crystal, space group, functional, result
Sc5HfIn6, Immm, r²SCAN, Sc–In nearest-neighbor distance 3.13 Å; Hf–In nearest-neighbor distance 3.14 Å
Rb3Bi2NpTe6, C2/m, r²SCAN+rVV10 shifted to the HSE06 gap, long-wavelength index of refraction 2.79; electronic part of the relative permittivity (εel) 7.80; index of refraction at 589 nm 3.17; optical anisotropy Δn in the long-wavelength limit 0.249; birefringence value (Δn) at λ = 589 nm 0.414; energy at which direct absorption first reaches 1 per micrometre 2.60 eV
Co2Ir, Cmcm, r²SCAN, bare plasma frequency ωpl 5.31 eV; root mean square (RMS) electron velocity on the Fermi surface 3.91 ×10⁵ m/s; ρ0 × λ 7.70 ×10⁻¹⁶ Ω m²; lowest plasma frequency ωp 3.91 eV; maximum Drude plasma frequency 5.93 eV; product of resistivity and electron mean free path along the most favourable axis 5.94 ×10⁻¹⁶ Ω m²
DyRh3C, Pm-3m, r²SCAN, absorption cross section per unit volume of a small sphere in water from 400 to 700 nm 11 μm²/μm³; absorption cross section per unit volume of a small sphere in water from 700 to 1350 nm 3.6 μm²/μm³
Ba3NbP4, Pnma, r²SCAN+rVV10, mean Ba Bader volume 27.9 Å3; mean Nb Bader volume 17.1 Å3; mean P Bader volume 32.4 Å3
La2YInC, P4/mmm, r²SCAN, ΔEf -0.50 eV per atom
Mg2Zn3Ga4, Fmmm, r²SCAN, Zn 3d projected DOS at the Fermi level (states/eV per Zn atom) 0.011; Ga 4s projected DOS at the Fermi level (states/eV per Ga atom) 0.12; Ga 4p projected DOS at the Fermi level (states/eV per Ga atom) 0.31
SrCuIrO6, C2, r²SCAN, average net Bader charge per Sr atom 1.71 e; average net Bader charge per Cu atom 1.38 e; average net Bader charge per Ir atom 2.41 e; average net Bader charge per O atom -0.92 e
Sc2WRuC3, Cm, r²SCAN, L* (CIELAB colour) 75; redness (a*) 1; color parameter b* 8; CIELAB chroma C* 8
CuNiTe4, C2/m, r²SCAN, L* (CIELAB colour) 87; redness (a*) 0.00; color parameter b* 7; CIELAB chroma C* 7
BaGaPaO5, C2/c, r²SCAN with spin–orbit coupling, valence-band spin splitting 0.00 meV; linear-in-k valence-band spin-splitting parameter 0.00 eV Å; CB spin splitting 0.00 meV; spin-splitting strength α in the conduction band 0.00 eV Å
Li3Ce2PaSe6, C2/m, r²SCAN, Ce 5d projected DOS at the Fermi level (states/eV per Ce atom) 0.62; Ce 4f projected DOS at the Fermi level (states/eV per Ce atom) 0.59; Pa 6d projected DOS at the Fermi level (states/eV per Pa atom) 0.54; Pa 5f projected DOS at the Fermi level (states/eV per Pa atom) 1.95; Se 4p projected DOS at the Fermi level (states/eV per Se atom) 0.044
Zr3AsTe3, P21/m, r²SCAN+rVV10, Zr 4d projected DOS at the Fermi level (states/eV per Zr atom) 0.85; As 4s projected DOS at the Fermi level (states/eV per As atom) 0.004; As 4p projected DOS at the Fermi level (states/eV per As atom) 0.059; Te 5s projected DOS at the Fermi level (states/eV per Te atom) 0.008; Te 5p projected DOS at the Fermi level (states/eV per Te atom) 0.14
Mg5Au4Zn2, C2/m, r²SCAN, average net Bader charge per Mg atom 1.56 e; average net Bader charge per Au atom -1.87 e; average net Bader charge per Zn atom -0.16 e
Rb2ZrW3O12, R-3m, r²SCAN shifted to the HSE06 gap, energy at which direct absorption first reaches 1 per micrometre 4.14 eV; theoretical onset–gap separation (E_onset − E_gap) 0.17 eV; energy at which direct absorption first reaches 10 per micrometre 4.66 eV; optical absorption coefficient for vertical transitions at a wavelength of 589 nm 0.00 per μm; photovoltaic efficiency limit of a 0.5 μm film from direct optical transitions 0.0 %
MgRuB2, Pnma, r²SCAN, ΔEf -0.23 eV per atom
K3Y3TeS8, R-3m, r²SCAN+rVV10, energy spacing of the two uppermost valence bands 0.65 eV
Sr2Rh4PdSn3, P-4m2, r²SCAN, bare plasma frequency ωpl 2.42 eV; root mean square (RMS) electron velocity on the Fermi surface 3.53 ×10⁵ m/s; ρ0 × λ 33.9 ×10⁻¹⁶ Ω m²; lowest plasma frequency ωp 1.53 eV; maximum Drude plasma frequency 2.77 eV; product of resistivity and electron mean free path along the most favourable axis 27.1 ×10⁻¹⁶ Ω m²
ZrV4S8, P63/mmc, r²SCAN, pressure derivative of the band gap -17.2 meV/GPa; theoretical bandgap volume deformation potential αV 1.16 eV; theoretical slope of the minimum direct gap vs. ln(V/V0) 0.94 eV; logarithmic volume derivative of the magnetic moment 6.08; hydrostatic bulk modulus 67.4 GPa
Cu2ScTe3, P21/m, r²SCAN+rVV10, imaginary part of the dielectric constant due to interband transitions at 0.5 eV 21; imaginary part of the dielectric constant due to interband transitions at 0.75 eV 11; imaginary part of the dielectric constant due to interband transitions at 1 eV 4.9; imaginary part of the dielectric constant due to interband transitions at 1.25 eV 3.3; imaginary part of the dielectric constant due to interband transitions at 1.5 eV 2.7; imaginary part of the dielectric constant due to interband transitions at 2 eV 3.3
Cu3AsSe4, P-43m, r²SCAN, Cu 3d electron count per atom (filled states) 9.7; barycentre of the filled part of the Cu 3d band referenced to the Fermi energy -2.39 eV; As 4s electron count per atom (filled states) 1.7; barycentre of the filled part of the As 4s band referenced to the Fermi energy -11.90 eV; As 4p electron count per atom (filled states) 2.8; Se 4p electron count per atom (filled states) 4.6
CmAs, Fm-3m, r²SCAN+rVV10, barycentre of the filled part of the As 4p band referenced to the Fermi energy -2.36 eV
KEuS2, R-3m, r²SCAN+rVV10, mean K Bader volume 21.0 Å3; mean Eu Bader volume 18.0 Å3; mean S Bader volume 34.2 Å3
Zr5As3S, P63/mcm, r²SCAN, Zr–S nearest-neighbor distance 2.57 Å; Zr–As nearest-neighbor distance 2.78 Å